Computed values

compound  symmetry  case  theory  remark  result
(20-25) twin boundary in WC-type WC  -  -  PBEsol + Landauer transport  the same calculation in r2SCAN missed its lab check on pure metals' clean boundaries; a lower structure may exist  area-normalized resistance 15.3 fΩ m²; average reflection probability R 80.9 %; areal Landauer conductance 0.05300 ×10¹⁵ S/m²
amorphous Si2N2O with 1.7 × 10¹⁴ NH2/cm², 3.4 × 10¹⁴ OH/cm² and 3.4 × 10¹⁴ NH/cm²  -  etch step (*NH)(*O)SiF2 + H2O(g) → (*NH)SiF2(OH) + *OH (H2O breaking the Si-O back bond; once the site has reacted with 1 HF), at the Si that starts bonded to F at 1.58, F at 1.60, O at 1.62 and N at 1.68 Å, whose 1.62 Å bond breaks, 1.18 nm² cell  transition-state theory on r2SCAN+rVV10  this method missed its lab check on barriers; a higher saddle may lie on the way; its edge-sharing tetrahedra may be unusually reactive; one patch of a glass that a learned potential made; one site of one small amorphous model; the surface is metastable, as it has a lower form  log10 of the elementary-step rate per free surface site in s⁻¹ from the gas at p = 1 Torr and T = 25 °C -15.9; log10 of the elementary-step rate per free surface site in s⁻¹ from the gas at p = 1 Torr and T = 250 °C -8.4; log10 of the elementary-step rate per free surface site in s⁻¹ from the gas at p = 1 Torr and T = 600 °C -4.4; log base 10 of the per-second reaction rate constant of the adsorbed species at 25 °C -13.1; log base 10 of the per-second reaction rate constant of the adsorbed species at 250 °C -2.4; log base 10 of the per-second reaction rate constant of the adsorbed species at 600 °C 3.3
CuAl  No. 12  Mg_Al defect, Al 4i site having Cu as its 1NN at 2.43 Å, cell setting with β = 125°  DFT-r2SCAN  not checked against measurements  relative formation energy of Mg (most stable site = 0) under extreme Cu-rich conditions, at which a native defect forms at no energy cost 0.00 eV; relative formation energy of Mg (most stable site = 0) under extreme Al-rich conditions, at which a native defect forms at no energy cost 0.00 eV; formation energy above that of the most favorable Mg site, for chemical potentials at the middle of their allowed range 0.00 eV
β-Si3N4(0001) with 6.0 OH/nm² and 6.0 NH/nm²  -  tetrakis(dimethylamido)hafnium adsorbed, cell footprint 1.50 nm², gas pressure set to 10 Pa  transition-state theory on r2SCAN+rVV10  not checked against measurements; the slab has a lower form  base-10 logarithm of the equilibrium fractional coverage of the intact adsorbate at 250 °C, without reactions -7.4
O_i in a-In-Ga-O (In:Ga = 1:2)  -  where at net charge 0 the defect is a peroxide dumbbell, its two O ends bound to Ga at 1.88/2.12 Å and 2.00/2.01 Å respectively  DFT-r2SCAN  a learned potential made the glass; not checked against measurements, and a related check on crystals missed; one site in one model; includes a lasting rearrangement of the glass  trap level Et − Ev (0/2−) 0.64 eV
monoclinic HfO2  No. 14  nearest-neighbor Nb_Hf–v_O pair, O sublattice position coordinated by 4 Hf atoms, mean separation 2.20 Å, total spin magnetization 0 μB (charge state +1), 1 μB (charge state 0)  DFT-r2SCAN  such values missed their lab check  ΔE_rel at q = +1, initial geometry q = 0 0.80 eV; S (q = +1, from the q = 0 geometry) 17; accepting-mode phonon energy ħΩ for charge state +1, along the +1/0 configuration coordinate 37 meV; ΔE_rel at q = 0, initial geometry q = +1 0.78 eV; S (q = 0, from the q = +1 geometry) 17; accepting-mode phonon energy ħΩ for charge state 0, along the +1/0 configuration coordinate 35 meV
isolated neutral Ne–Pb atom pair  -  b = 0 trajectory on the lowest electronic state found, as a function of relative translational energy  scalar-relativistic PBE0  not checked against measurements  minimum approach distance at an energy of 300 eV 0.769 Å; minimum approach distance at an energy of 1000 eV 0.540 Å; minimum approach distance at an energy of 3000 eV 0.3687 Å
pseudomorphic Mo film on Pd(100)  -  1-ML overlayer  r2SCAN+rVV10  the slab's magnetism may be an artefact  electron work function 5.15 eV; shortest interfacial bond length to substrate Pd 2.70 Å; Bader atomic charge averaged over the first layer 0.35 e; surface-layer spin moment per atom, magnitude, from Hirshfeld analysis 0.00 Bohr magnetons; first moment of the top layer's d-projected DOS relative to EF -0.20 eV
clean W(110)  -  F atom (bonded to 2 W of the surface) of reacted NF3 (split into N (on W) and 3 × F (on W)), at a coverage of 0.88/nm²  r2SCAN on r2SCAN+rVV10 geometries  other products may be lower  net Bader charge of the fluorine atom in the ground state -0.72 e; Bader charge on core-ionised F, counting the hole's positive charge -0.06 e; number of electrons gained by the adsorbate on core-hole formation from Bader analysis, which overestimates the charge transfer 0.37
clean Pt(111)  -  tetrakis(dimethylamido)hafnium adsorbed on a full inhibitor layer of 3-hexyne (bound by hexyne → C6H9* + ½ H2; 3.0 per nm²), surface cell area 1.67 nm²  r2SCAN+rVV10  -  shortest H···H distance between the molecule and an inhibitor 2.07 Å; Hf height of the precursor above the pristine layer's top heavy atom 3.0 Å; Bader charge of the adsorbate 0.01 e
gas-phase reaction ZnMe(dmp) → ZnMe + dmp  -  dmp: 3-dimethylaminopropyl  a collision-limit estimate on ωB97M(2)//PBE0-D3(BJ)  not checked against measurements  log10 k∞ (s⁻¹), upper bound, 200 °C -17.6; log10 k∞ (s⁻¹), upper bound, 300 °C -11.1; log10 k∞ (s⁻¹), upper bound, 400 °C -6.5
gaseous MoO2(NMe2)  -  name: (dimethylamido)dioxomolybdenum  binary-encounter-Bethe (BEB) theory on Hartree-Fock orbitals with an ωB97M-V threshold  not checked against measurements; Hartree-Fock's electronic state may differ from DFT's  Maxwellian-averaged ionization rate coefficient at an electron temperature of 2 eV 2.6e-16 m³/s; Maxwellian-averaged ionization rate coefficient at an electron temperature of 3 eV 2e-15 m³/s; Maxwellian-averaged ionization rate coefficient at an electron temperature of 5 eV 1.4e-14 m³/s; Maxwellian-averaged ionization rate coefficient at an electron temperature of 10 eV 8e-14 m³/s